Calculated properties

## Zr₃Rh₂IrAl₃ (P6̄2m, hexagonal)
r²SCAN results
Zr-site Vzz: 1.49 ×10²¹ V/m²
EFG asymmetry parameter η at the Zr site: 0.15
absolute value of the nuclear quadrupole coupling constant of zirconium: 6.36 MHz
highest Zr NQR frequency: 1.90 MHz
Rh-site Vzz: 16.6 ×10²¹ V/m²
EFG asymmetry parameter η at the Rh site: 0.00

## Ba2CdNpO6 (P21/c)
r2SCAN+U results
mean atomic volume: 15.9 Å^3/atom

## Pd₈CuSb₂ (Immm, orthorhombic)
r²SCAN results
Pd 4d PDOS at EF (states/eV/Pd atom): 0.23
Cu 3d PDOS at EF (states/eV/Cu atom): 0.17
Sb 5s PDOS at EF (states/eV/Sb atom): 0.079
Sb 5p PDOS at EF (states/eV/Sb atom): 0.35

## Mg₂In₂SeS₄ (P3̄m1, trigonal)
r2SCAN+rVV10 results
shortest In–S distance: 2.38 Å
shortest Mg–S distance: 2.57 Å
shortest Mg–Se distance: 2.75 Å